When CdGeSi2O7 (C2) (on the lattice of CdSnSi2O7) is calculated with DFT-PBE, the average nearest-neighbor distance ⟨dNN⟩ is 1.756 Å and the average distance from the Ge site to its 6 nearest neighbors is 2.007 Å.
When a nanosheet of ordered SnS0.5Se0.5 is calculated with DFT-PBEsol, the average nearest-neighbor distance ⟨dNN⟩ is 2.626 Å, the thickness t measured between outermost atomic centres is 2.748 Å, the cell length a is 4.133 Å, the lattice constant b is 4.208 Å and the average distance from the Sn site to its 3 nearest neighbors is 2.758 Å.
When ordered Mg0.5Cd0.5F2 (Cmmm) (on the lattice of MgZnF4) is calculated with DFT-PBE, the average nearest-neighbor distance ⟨dNN⟩ is 1.952 Å and the average distance from the Cd site to its 6 nearest neighbors is 2.157 Å.
We ran DFT-PBE on PdAuPb8 (C222) (on the lattice of PdAuSn8) and found that its average nearest-neighbor distance ⟨dNN⟩ is 2.847 Å and its average distance from the Pb site to its 4 nearest neighbors is 2.996 Å.
We ran DFT-PBE on TiCuSb (P63/mmc) (on the lattice of TiCuBi) and found that its average nearest-neighbor distance ⟨dNN⟩ is 2.785 Å and its average distance from the Sb site to its 11 nearest neighbors is 2.957 Å.
When HNiS2 (Cmcm) (on the lattice of HFeS2) is calculated with DFT-PBEsol, the average nearest-neighbor distance ⟨dNN⟩ is 1.915 Å and the average distance from the Ni site to its 6 nearest neighbors is 2.236 Å.
We ran DFT-PBEsol on Ta2NbPC2 (Pm) (on the lattice of Ta2NbPN2) and found that its average nearest-neighbor distance ⟨dNN⟩ is 2.162 Å and its average distance from the C site to its 5 nearest neighbors is 2.150 Å.
When InAlO3 (R3) (-1.5% biaxial strain in the (0001) plane, other dimensions held) is calculated with DFT-PBEsol, the average nearest-neighbor distance ⟨dNN⟩ is 1.929 Å, the shortest Al–neighbor distance in the first coordination shell is 1.862 Å and the longest Al–X distance (X = first-shell neighbor) is 1.989 Å.
When ordered Cd0.25Zn0.75S (P3m1) (+4.5% shear strain between [0001] and [11-20]) is calculated with DFT-PBE, the average nearest-neighbor distance ⟨dNN⟩ is 2.376 Å, the shortest Zn–neighbor distance in the first coordination shell is 2.350 Å and the longest Zn–X distance (X = first-shell neighbor) is 2.400 Å.
We ran DFT-PBE on ZrCo6Ge6 (P6/mmm) (+2.25% shear strain between [0001] and [1-100]) and found that its average nearest-neighbor distance ⟨dNN⟩ is 2.440 Å, its shortest Co–neighbor distance in the first coordination shell is 2.403 Å and its longest Co–X distance (X = first-shell neighbor) is 2.650 Å.
When ordered In0.5Ga0.5Se0.5Te0.5 (Cm) (+1.5% biaxial strain in the (100) plane, other dimensions held) is calculated with PBE+D3(BJ), the average nearest-neighbor distance ⟨dNN⟩ is 2.633 Å, the shortest Se–neighbor distance in the first coordination shell is 2.534 Å and the longest Se–X distance (X = first-shell neighbor) is 2.669 Å.
When GaTaSe4 (P2/m) (+3% uniaxial strain along [001], other dimensions held) is calculated with PBE+D3(BJ), the average nearest-neighbor distance ⟨dNN⟩ is 2.562 Å, the shortest Ta–neighbor distance in the first coordination shell is 2.579 Å and the longest Ta–X distance (X = first-shell neighbor) is 2.623 Å.
We ran DFT-PBE on InGa3N3Sb (Pmm2) (+1.6% uniaxial strain along [100], other dimensions held) and found that its average nearest-neighbor distance ⟨dNN⟩ is 2.145 Å, its shortest Sb–neighbor distance in the first coordination shell is 2.743 Å and its longest Sb–X distance (X = first-shell neighbor) is 3.315 Å.
We ran DFT-PBE on GaAlPBi (Pmm2) (on the lattice of GaAlAsBi) and found that its average nearest-neighbor distance ⟨dNN⟩ is 2.578 Å and its average distance from the P site to its 4 nearest neighbors is 2.524 Å.
We ran DFT-r2SCAN on ordered PbZr0.5Ti0.5O3 (I4mm) (-2.4% biaxial strain in the (001) plane, other dimensions held) and found that its average nearest-neighbor distance ⟨dNN⟩ is 2.035 Å.
We ran DFT-PBEsol on K3NaS2O8 (P-3m1) (+2.4% biaxial strain in the (10-10) plane, other dimensions held) and found that its average nearest-neighbor distance ⟨dNN⟩ is 1.821 Å, its shortest Na–neighbor distance in the first coordination shell is 2.355 Å and its longest Na–X distance (X = first-shell neighbor) is 2.426 Å.
When SnPbSi2O8 (Pmmm) (on the lattice of SnGeSi2O8) is calculated with DFT-PBEsol, the average nearest-neighbor distance ⟨dNN⟩ is 1.786 Å and the average distance from the Pb site to its 6 nearest neighbors is 2.037 Å.
We ran DFT-PBE on a sheet of SnSSe (+1.5% uniaxial strain in its plane, at right angles to a shortest lattice vector, other dimensions held) and found that its average nearest-neighbor distance ⟨dNN⟩ is 2.655 Å, its thickness t measured between outermost atomic centres is 3.052 Å, its shortest S–neighbor distance in the first coordination shell is 2.624 Å and its longest S–X distance (X = first-shell neighbor) is 2.648 Å.
We ran DFT-PBE on In3Ge2 (C2/m) (on the lattice of In3Sn2) and found that its average nearest-neighbor distance ⟨dNN⟩ is 3.125 Å and its average distance from the Ge site to its 12 nearest neighbors is 3.440 Å.
We ran DFT-PBE on Pb6OSe5 (C2/m) (on the lattice of Pb6OS5) and found that its average nearest-neighbor distance ⟨dNN⟩ is 2.833 Å and its average distance from the Se site to its 6 nearest neighbors is 3.006 Å.
When SrH2 (Pnma) (on the lattice of CaH2) is calculated with DFT-PBEsol, the average nearest-neighbor distance ⟨dNN⟩ is 2.284 Å and the average distance from the Sr site to its 9 nearest neighbors is 2.376 Å.
We ran DFT-PBEsol on a nanosheet of NdLaSe6 (on the lattice of NdLaTe6) and found that its average nearest-neighbor distance ⟨dNN⟩ is 3.016 Å, its thickness t measured between outermost atomic centres is 8.154 Å and its average distance from the Se site to its first coordination shell is 3.099 Å.
We ran DFT-PBE on FeSi-type RuSi (P213) (-2.25% biaxial strain in the (001) plane, other dimensions held) and found that its average nearest-neighbor distance ⟨dNN⟩ is 2.382 Å, its shortest Ru–neighbor distance in the first coordination shell is 2.382 Å and its longest Ru–X distance (X = first-shell neighbor) is 2.870 Å.
When Fe2Nb (P63/mmc) (on the lattice of Fe2Mo) is calculated with DFT-PBEsol, the average nearest-neighbor distance ⟨dNN⟩ is 2.417 Å and the average distance from the Nb site to its 16 nearest neighbors is 2.744 Å.
We ran DFT-PBE on bixbyite Sc2O3 (+3.38% shear strain between [001] and [110]) and found that its average nearest-neighbor distance ⟨dNN⟩ is 2.094 Å, its shortest Sc–neighbor distance in the first coordination shell is 2.068 Å and its longest Sc–X distance (X = first-shell neighbor) is 2.204 Å.
When LaZn (Pm-3m) (on the lattice of YZn) is calculated with DFT-PBE, the average nearest-neighbor distance ⟨dNN⟩ is 3.100 Å and the average distance from the La site to its 8 nearest neighbors is 3.100 Å.
We ran DFT (LDA) on ordered MoTa0.5Nb0.5O4 (Cmm2) (-4.5% biaxial strain in the (001) plane, other dimensions held) and found that its average nearest-neighbor distance ⟨dNN⟩ is 1.908 Å, its shortest O–neighbor distance in the first coordination shell is 1.858 Å and its longest O–X distance (X = first-shell neighbor) is 2.024 Å.
When Zn3HgSTe3 (P3m1) (on the lattice of Cd3HgSTe3) is calculated with DFT-PBEsol, the average nearest-neighbor distance ⟨dNN⟩ is 2.671 Å and the average distance from the Zn site to its 4 nearest neighbors is 2.709 Å.
We ran DFT-PBEsol on hcp La (P63/mmc) (+2.4% uniaxial strain along [11-20], other dimensions held) (remark: doubtful: the k-mesh, or the interpolation on it, may be too coarse) and found that its average nearest-neighbor distance ⟨dNN⟩ is 3.662 Å, its shortest La–neighbor distance in the first coordination shell is 3.662 Å and its longest La–X distance (X = first-shell neighbor) is 3.746 Å.
We ran DFT-PBEsol on a nanosheet of NbWS2Se2 (-0.75% biaxial strain in its plane) and found that its average nearest-neighbor distance ⟨dNN⟩ is 2.457 Å, its thickness t measured between outermost atomic centres is 3.410 Å, its shortest Se–neighbor distance in the first coordination shell is 2.535 Å and its longest Se–X distance (X = first-shell neighbor) is 2.559 Å.
When h-BN (-2.4% uniaxial strain along [11-20], other dimensions held) is calculated with rev-vdW-DF2, the average nearest-neighbor distance ⟨dNN⟩ is 1.427 Å, the shortest B–neighbor distance in the first coordination shell is 1.427 Å and the longest B–X distance (X = first-shell neighbor) is 1.441 Å.
When ScAlBN3 (Cmcm) (on the lattice of GaAlBN3) is calculated with rev-vdW-DF2, the average nearest-neighbor distance ⟨dNN⟩ is 1.636 Å and the average distance from the Sc site to its 3 nearest neighbors is 1.937 Å.